When monoclinic BaV10O17 (space group C2/c, #15) is calculated with r²SCAN+U, the formation energy is -2.61 eV per atom.
We ran r²SCAN+U on monoclinic CoTi2O5 (space group C2/c, #15) and found that its formation energy is -2.79 eV per atom.
When monoclinic C4H5O3F3 (space group C2, #5) is calculated with r²SCAN+rVV10, the formation energy is -0.99 eV per atom.
We ran r²SCAN+rVV10 on tetragonal Ba8As5Cl (space group I-4, #82) and found that its formation energy is -1.58 eV per atom.
When orthorhombic Li3CrF6 (space group Pna21, #33) is calculated with r²SCAN+U, the formation energy is -3.15 eV per atom.
When orthorhombic MgNiCu14 (space group Amm2, #38) is calculated with DFT-r2SCAN, the formation energy is 0.01 eV per atom.
We ran DFT-r2SCAN on Mg2In5Ga (space group Cmcm) and found that its formation energy is -0.04 eV per atom.
When monoclinic Sc2Mn4Cu3C3 (space group C2/c, #15) is calculated with DFT-r2SCAN, the formation energy is -0.22 eV per atom.
When orthorhombic Sr4Ca2Bi5 (space group Ibam, #72) is calculated with r²SCAN+rVV10, the formation energy is -1.01 eV per atom.
We ran DFT-r2SCAN on tetragonal Li2SrRu2O7 (space group I4/mmm, #139) and found that its formation energy is -1.78 eV per atom.
When ThMn12-type YCo12 is calculated with DFT-r2SCAN, the formation energy is -0.04 eV per atom.
We ran r²SCAN+rVV10 on trigonal NiCr2Te6 (space group P-31m, #162) and found that its formation energy is -0.30 eV per atom.